V<sub>2</sub>Mo<sub>5</sub>(001) surface (C2/m), thickness t = 13.6 Å by HISS (remark: doubtful: it includes the strain energy of another functional's geometry) -> surface energy 3.74 J/m2
Fe<sub>2</sub>PtNi<sub>4</sub>(010) surface (Cm), thickness t = 5.1 Å by GGA-PBEsol -> surface energy 2.56 J/m2
CoPSe (Pca21), (010) surface, 11.1 Å film by r2SCAN meta-GGA -> surface energy 0.79 J/m2
Sc<sub>3</sub>Pd<sub>2</sub>(100) surface (P4/mbm), thickness t = 7.3 Å by DFT-LDA (remark: doubtful: it includes the strain energy of another functional's geometry) -> surface energy 1.64 J/m2
HfMoO<sub>4</sub>(110) surface (I4<sub>1</sub>/amd), thickness t = 5.3 Å by HSE06 hybrid DFT -> surface energy 1.80 J/m2
Ti<sub>2</sub>V<sub>2</sub>Ir(101) surface (I4/mmm), thickness t = 11.9 Å by PET-OMAD-S (machine-learned potential) -> surface energy 2.56 J/m2
Nb<sub>5</sub>Mo<sub>4</sub>Al(110) surface (P4/mmm), thickness t = 6.9 Å by HSE03 (remark: doubtful: it includes the strain energy of another functional's geometry) -> surface energy 2.73 J/m2
V<sub>2</sub>MoB<sub>4</sub>(100) surface (Immm), thickness t = 7.5 Å by r²SCAN+SOC (remark: doubtful: it includes the strain energy of another functional's geometry) -> surface energy 3.55 J/m2
La<sub>2</sub>WN<sub>4</sub>(001) surface (Fddd), thickness t = 16.4 Å by BEEF-vdW (remark: doubtful: it includes the strain energy of another functional's geometry) -> surface energy 0.99 J/m2
Ti<sub>3</sub>TaW<sub>4</sub>(010) surface (Cmm2), thickness t = 9.0 Å by HSE06 hybrid DFT (remark: doubtful: it includes the strain energy of another functional's geometry) -> surface energy 2.82 J/m2
ordered ScAs<sub>0.5</sub>Sb<sub>0.5</sub>(11-20) surface (R-3m), thickness t = 5.9 Å by r2SCAN meta-GGA -> surface energy 1.33 J/m2
ordered In<sub>0.6</sub>Al<sub>0.4</sub>Sb(100) surface (I-4m2), thickness t = 6.8 Å by DFT-LDA (remark: doubtful: it includes the strain energy of another functional's geometry) -> surface energy 0.61 J/m2
HfTaVC<sub>2</sub>(11-20) surface (R3m), thickness t = 7.8 Å by r2SCAN meta-GGA -> surface energy 3.21 J/m2
CaMgSb(100) surface (I4/mmm), thickness t = 8.8 Å by HISS (remark: doubtful: it includes the strain energy of another functional's geometry) -> surface energy 0.82 J/m2
CrB-type niobium monoboride(100) surface, thickness t = 4.9 Å by GGA-PBEsol -> surface energy 4.11 J/m2
Fe<sub>2</sub>Pd<sub>8</sub>Sb(100) surface (C2/m), thickness t = 6.7 Å by PET-OMat-S (machine-learned potential) -> surface energy 1.68 J/m2
Y<sub>3</sub>Ru<sub>2</sub>Ni(110) surface (P4/mmm), thickness t = 9.5 Å by r²SCAN+rVV10 -> surface energy 1.87 J/m2
VMoRu(100) surface (P4/nmm), thickness t = 4.5 Å by GGA-PBEsol -> surface energy 3.38 J/m2
PbSnSTe (P21/m), (110) surface, 11.0 Å film by GGA-PBEsol -> surface energy 0.29 J/m2
Fe<sub>8</sub>Ga(110) surface (I4/mmm), thickness t = 17.9 Å by r2SCAN meta-GGA -> surface energy 2.66 J/m2
V<sub>2</sub>Co<sub>2</sub>Au(100) surface (P4/mbm), thickness t = 13.6 Å by rev-vdW-DF2 (remark: doubtful: it includes the strain energy of another functional's geometry) -> surface energy 2.67 J/m2
CoCu<sub>3</sub>(010) surface (C2/m), thickness t = 6.1 Å by r2SCAN meta-GGA -> surface energy 1.92 J/m2
RbLi2AcBi2 (P-3m1), (11-20) surface, 4.9 Å film by GGA-PBEsol -> surface energy 0.51 J/m2
Hg<sub>3</sub>SeTe<sub>2</sub>(010) surface (Imm2), thickness t = 20.3 Å by r2SCAN meta-GGA -> surface energy 0.14 J/m2
YScTe<sub>3</sub>(010) surface (P2<sub>1</sub>/m), thickness t = 6.3 Å by HSE06 hybrid DFT -> surface energy 0.62 J/m2
Ca<sub>2</sub>HfPbO<sub>6</sub>(010) surface (P2<sub>1</sub>/c), thickness t = 5.8 Å by GGA-PBEsol -> surface energy 1.13 J/m2
V<sub>5</sub>Ir(010) surface (Cmmm), thickness t = 12.5 Å by r2SCAN meta-GGA -> surface energy 3.29 J/m2
GaAl<sub>2</sub>C(10-10) surface (P6<sub>3</sub>/mmc), thickness t = 13.2 Å by GAM (remark: doubtful: it includes the strain energy of another functional's geometry) -> surface energy 1.91 J/m2
Ir<sub>4</sub>Co(110) surface (I4/m), thickness t = 8.4 Å by PBEsol+SOC -> surface energy 3.43 J/m2
Si<sub>2</sub>CGe(100) surface (Fmm2), thickness t = 3.5 Å by HSE06 hybrid DFT (remark: doubtful: it includes the strain energy of another functional's geometry) -> surface energy 1.17 J/m2
Ti<sub>4</sub>CuAl<sub>3</sub>(11-20) surface (R3m), thickness t = 5.7 Å by optB88-vdW (remark: doubtful: it includes the strain energy of another functional's geometry) -> surface energy 1.63 J/m2
Ta<sub>2</sub>PdAl<sub>3</sub>(10-10) surface (P6<sub>3</sub>/mmc), thickness t = 8.9 Å by r2SCAN meta-GGA -> surface energy 2.27 J/m2